At the r2SCAN ΔSCF on r2SCAN+rVV10 geometries level, a surface Mg atom (bonded to 5 O, and to N of the adsorbate; 0.1 Å above the adsorbate-free surface's top heavy atom; one of 2 alike) beside intact adsorbed SiH2(NEt2)2 on bare MgO(100) (coverage 0.57 per nm²) (remark: its lab check passed, but had no case like this) shows a magnesium 2p3/2 core-electron binding energy shift (ΔCEBE) from the same level in the substrate of 0.58 eV, a Mg 2p3/2 core-level shift excluding final-state screening, relative to the same line of the substrate of 0.51 eV and a final-state contribution to the Mg 2p3/2 core-level shift relative to the substrate peak of 0.07 eV.